First-principles data

compound & symmetry & case & functional & remark & result \\
\hline
Cu$_{3}$SbSe$_{4}$ & Pmn2$_{1}$ & - & DFT-r2SCAN & - & density of states within about 0.4 eV of the Fermi energy 0.328 states/eV per atom \\
WRuCu$_{2}$Al$_{6}$(010) surface & Amm2 & thickness t = 6.4 Å & SOGGA & - & workfunction 4.55 eV \\
Hf$_{2}$Ni$_{4}$ZnAl(10$\bar{1}$0) surface & P$\bar{3}$m1 & thickness t = 10.5 Å & HSE03 & - & calculated band-gap energy 0.00 eV \\
TiMnCoGe & F-43m & - & HSEsol & - & calculated band-gap energy 1.18 eV \\
NiPtO$_{3}$(11$\bar{2}$0) surface & R$\bar{3}$ & thickness t = 7.7 Å & DFT-HSE06 & not the ground state & highest spin moment of any atom 1.719 μ_B \\
alpha-cesium perrhenate(001) surface & I4$_{1}$/amd & thickness t = 14.7 Å & DFT-r2SCAN & - & mean nearest-neighbor separation 1.964 Å; extent of the slab's atomic coordinates along the surface normal 12.96 Å; smallest interatomic separation 1.738 Å \\
CsRbPdSe$_{2}$(010) surface & Imm2 & thickness t = 19.0 Å & HSE12 & - & CBM depth below vacuum 3.13 eV \\
WPd$_{2}$ & I4/mmm & - & EAM (force field) & - & compression modulus 148 GPa \\
La4Cu4S7O & R3m & - & GW (G0W0@r²SCAN) & - & photon energy at which the absorption coefficient reaches 10 μm⁻¹ 2.698 eV; reflectivity R(λ = 589 nm) 21.25 %; refractive index n (λ = 589 nm) 2.711; extinction coefficient k at 589 nm 0.000; refractive index n (λ = 193 nm) 2.082; extinction coefficient k at 193 nm 1.327 \\
MnIn & P4/mmm & - & DFT-r2SCAN & doubtful & compression modulus 49 GPa \\
Sr$_{2}$Zr$_{3}$O$_{8}$ & C2/m & - & DFT-r2SCAN & - & electron band mass 1.29 m0 \\
HfSnS$_{3}$Te & Cm & neutral Sn-on-S antisite defect (Sn$_{\mathrm{S}}$) (site 2 of 6), supercell size: 24 atoms & HSE06+D3(BJ) & - & density of states within about 0.4 eV of the Fermi energy 0.074 states/eV per atom \\
In4PSb3 & Cm & - & DFT-PBEsol & - & volume 32.1 Å3/atom \\
Co5NiAl6 & P2/m & (100) surface, 6.0 Å film & DFT-r2SCAN & - & γ$_{surf}$ 2.31 J m⁻² \\
Cu$_{2}$ZnBr$_{4}$ & I$\bar{4}$2m & - & DFT-r2SCAN & - & electron band mass 0.27 m0 \\
MgNiSn$_{2}$(100) surface & Cmmm & thickness t = 11.5 Å & DFT-r2SCAN & - & workfunction 4.16 eV \\